Calculated properties

Formula & Case & Functional & Remark & Result \\
\hline
surface reaction SiH$_2$I$_2$* → SiH$_2$I* + I* on the (110) face of CsCl-type RuSi with mixed Ru–Si termination and 6.2 preadsorbed CO per nm² & in-plane cell area 0.97 nm² & rev-vdW-DF2 & the saddle has no imaginary mode on a rigid slab & length of the breaking Si-I bond in the transition state 3.55 Å; Q$_{ads}$^TS (Bader, net) -0.17 e; ZPVE correction to the forward barrier height -0.03 eV \\
dissociation of adsorbed SiI$_2$N(CH$_3$)$_2$ to adsorbed SiIN(CH$_3$)$_2$ and I on Sc/Si-terminated ScSi(010) (unit cell with c < a < b) & - & rev-vdW-DF2 & the saddle is mainly another motion than the bond's breaking; a reactant or product has no intact minimum & length of the breaking Si-I bond in the transition state 2.70 Å; TS imaginary mode frequency with a frozen slab (absolute value) 25 cm⁻¹; Q$_{ads}$^TS (Bader, net) -1.08 e; ZPVE correction to the forward barrier height 0.00 eV \\